{"formula": "4H-SiC", "sg": "P63mc", "case": "interstitial Fe, 4H polytype, neutral, 2 unpaired electrons, 1e20 defects/cm³, averaged over directions", "xc": "r²SCAN + T-matrix and Boltzmann transport", "remark": "this method missed its lab check; leaves out scattering by the defect's spin or reorientation; rough, as an atom is too loosely held to be harmonic", "300 K lattice thermal conductivity with phonon MFPs boundary-limited to 20 nm [W/(m K)]": 22.0, "300 K lattice thermal conductivity with phonon MFPs boundary-limited to 100 nm [W/(m K)]": 41.2, "300 K lattice thermal conductivity with phonon MFPs boundary-limited to 1000 nm [W/(m K)]": 66.8}